Computed values

Q: What does rev-vdW-DF2 give for the band of the Ge-H stretch of GeH bonded to three Ge (4 modes per cell) on Ge(100)-(2×1) surface made up of H–Ge–Ge–OH dimers with all OH groups on one side of the row (1.3 nm² surface cell)?
A: The mean length of the stretching bonds is 1.555 Å.

Task: estimate the r2SCAN ΔSCF on r2SCAN+rVV10 geometries result for an O atom (bonded to Ru) of intact adsorbed RuO4 on Mo(110) with one threefold-site O atom per two top-layer Mo atoms (2×1 periodicity) (areal coverage of 0.89 per square nanometer) (remark: its lab check passed, but had no case like this; partly dissociated, with a bond stretched by over 18%; at best metastable, as a reacted form is lower; a bond of the surface opens).
Answer: core-level O 1s binding energy (from the Fermi level, calibrated to one measured line) 530.40 eV

Task: estimate the B2GP-PLYP-D3(BJ)//ωB97X-D3(BJ) result for the gas-phase ion-pair formation e⁻ + V(O)Me3 → V(O)Me2⁻ + CH3⁺ + e⁻ (remark: not checked against measurements).
Answer: thermochemical threshold energy at 0 K 11.15 eV

Task: estimate the r²SCAN result for an O atom (bonded to 2 In, 1 Ga and 1 Zn at 1.91 to 2.30 Å) in InGaZnO₄ (amorphous, low density, 5.53 g/cm³) (non-defective cell, melt-quench realization 5) (remark: such values missed their lab check; a learned potential made the glass).
Answer: quadrupole coupling C_Q of ¹⁷O 2.59 MHz and field-gradient asymmetry η 0.63

Task: estimate the transition-state theory on HSE06-D3(BJ)//r2SCAN+rVV10 result for the reaction O-H* + Ru(tmm)(CO)3 → O-Ru(CO)3(tmm·H)* (Ru(tmm)(CO)3 = tricarbonyl(trimethylenemethane)ruthenium) at a full inhibitor layer of bis(dimethylamino)dimethylsilane (bound by SiMe2(NMe2)2 + H* → SiC4H12N* + C2H7N; 1.4 per nm²) on native copper oxide modeled as Cu₂O(100) with 5.6 bridging OH nm⁻² (A = 1.43 nm², P = 10 Pa) (remark: not checked against measurements; with estimated vibrations).
Answer: log10 of the rate constant of the reaction from the adsorbed state in s⁻¹ (250 °C) -2.8

Task: estimate the PBE0-D3(BJ) result for gaseous [Ti(OH)4]2.
Answer: shortest Ti-O distance (centre to ligand) 1.799 Å, longest Ti-O distance (centre to ligand) 2.061 Å, intrinsic atomic orbital charge on the central Ti 1.60 e, Bader charge on the central Ti 2.40 e and distance between the two central atoms 3.289 Å

Q: What does DD-RSH-CAM give for Sc at a substitutional site in diamond (carbon) (remark: this method missed its lab check)?
A: The lowest stable charge is -1 e.

Task: estimate the ωB97M-V//r2SCAN+rVV10 with a CCSD(T) cluster correction result for the reaction O-SiCl3* + H → O-SiCl2* + HCl (ligand's removal by a hydrogen atom; following O-H* + SiCl4 → O-SiCl3* + HCl; the grafted Si is bonded to one O of the surface) on α-cristobalite SiO2(101) with 4.9 single silanols per nm² (1.63 nm² cell) (remark: not checked against measurements).
Answer: activation barrier (from the adsorbed state) 0.87 eV, transition-state energy (relative to the separated reactants) 0.89 eV, reverse barrier (from the adsorbed products) 0.82 eV and overall barrier (largest rise from any state to a later one, desorption included) 0.89 eV

Q: What does PBEsol on r2SCAN+rVV10 geometries give for a slab model of the orthorhombic Pca21 ZrO₂ (001) surface (free-standing, 4 cation layers) (polar axis along c, uptake of 2 H₂O per face per 27 Å² cell, face polarity as cut) (remark: not checked against measurements; the film left that phase as it relaxed, and what it became depends on the search; sensitive to the arrangement of H)?
A: The vacuum level at the polarization's positive face minus that at its negative face is -0.02 eV.

Q: What does rev-vdW-DF2 give for CH₂N* on Ir(111)?
A: The net Bader charge on the adsorbate is -0.49 e, the work function change on adsorption (one adsorbate per 1.03 nm²) is -0.51 eV and the highest harmonic wavenumber of the adsorbate is 3094 cm-1.

Task: estimate the ωB97M-V/C-PCM//B3LYP-D4 result for aqueous acid attack by H₃O⁺ on cluster-modeled Ta₂O₅ (TaO(OH)₂-OTaO(OH)₂) with hydrolytic Ta-O bond rupture (extra explicit H2O: 3, etchant: 1 mol/L, reaction type: hydrolysis) (remark: this method missed its lab check; includes the metal's uptake of water; the metal may hold too few waters; forms with a further bridge, which can be much lower, were left out).
Answer: Gibbs energy of the reactant complex relative to the separated reactants (25 °C) -112.1 kJ/mol, Gibbs energy of the transition state relative to the separated reactants (Ta-O breaks, 25 °C) -9.9 kJ/mol and Gibbs energy of the product complex relative to the separated reactants (25 °C) -1.7 kJ/mol

Task: estimate the r²SCAN result for ZrO₂ (polar orthorhombic, No. 29) doped with Sr and W on 3.12% and 3.12% of the cation sites respectively (zero stress, single Zr₃₀SrWO₆₄ SQS, single domain, axis 1 ∥ long axis, axis 3 ∥ P (fluorite reference)) (remark: not checked against measurements).
Answer: piezoelectric constant d33 -2.5 pm/V, piezoelectric constant d31 -8.5 pm/V, piezoelectric constant d32 -2.6 pm/V, piezoelectric constant d15 -5.7 pm/V, piezoelectric constant d24 9.2 pm/V and piezoelectric constant d33,f of a clamped film (along c) -5.28 pm/V

Task: estimate the ωB97M-V//ωB97X-D3(BJ) result for gaseous InH(OMe)2 (name: hydridodimethoxoindium).
Answer: change in the cation's energy on relaxing from the neutral's geometry (the cation is rearranged) -1.37 eV

Q: What does GGA-PBEsol give for polar orthorhombic (Pca21) HfO2 with Si on 6.25% of the cation sites and uncompensated vacancies on 3.12% of the O sites (stress-free, one quasi-random Hf30Si2O62 cell, uniform polarization reversal with oxygen crossing the cation planes, through Pbcm) (remark: not checked against measurements)?
A: The switching barrier is 185.2 meV per formula unit, the energy of the reversed state relative to the start, with the dopants left in place is 29.2 meV per formula unit and the spontaneous polarization (half the charge switched along c) is 77.4 μC/cm².

Task: estimate the HSE06 result for C on the N site in wurtzite aluminium nitride (charge 0, spin 1/2, about Cs symmetry, nucleus: Al with 3 N at 1.89 Å and 1 C at 1.93 Å, 1.93 Å from the atom with the most spin) (remark: the isotropic part lacks core polarization).
Answer: isotropic ²⁷Al hyperfine coupling a -23.0 MHz and axial ²⁷Al hyperfine coupling b (A∥ = a + 2b) 1.00 MHz

Q: What does r2SCAN ΔSCF on r2SCAN+rVV10 geometries give for a C atom (bonded to 3 H and C) of intact adsorbed EtI on Ru(0001)-(2×2) with 0.25 ML of O in hcp sites (areal coverage of 0.99 per square nanometer) (remark: its lab check passed, but had no case like this)?
A: The core-level C 1s binding energy (from the Fermi level, calibrated to one measured line) is 284.80 eV.